We ran r2SCAN+rVV10 on a surface Ru atom (bonded to 2 H and 9 Ru, and to F of the adsorbate; level with the adsorbate-free surface's top heavy atom; one of 3 alike) beside reacted F2 (split into HF (with H from the slab, with no bond to the surface) and F (on Ru)) on Ru(0001) surface with a monolayer of hydrogen adsorbed at fcc hollow sites (at a coverage of 0.99/nm²) (remark: other products may be lower) and found that its r(Ru-H) is 1.90 Å, its shortest Ru-Ru bond distance is 2.59 Å, its maximum Ru–Ru bond length is 2.74 Å and its distance from surface Ru to the bonded F atom of the adsorbate is 2.29 Å. We ran r2SCAN+rVV10 on a surface Ru atom (bonded to H, 6 Al and 4 Ru, and to C of the adsorbate; 0.1 Å above the adsorbate-free surface's top heavy atom) beside intact adsorbed pyridine on bare RuAl(110) (coverage 1.00 per nm²) and found that its r(Ru-H) is 2.01 Å, its Ru-Al bond length (min) is 2.58 Å, its max. Ru-Al bond distance is 2.63 Å, its shortest Ru-Ru bond distance is 2.96 Å, its maximum Ru–Ru bond length is 3.03 Å and its distance from surface Ru to the bonded C atom of the adsorbate is 2.31 Å.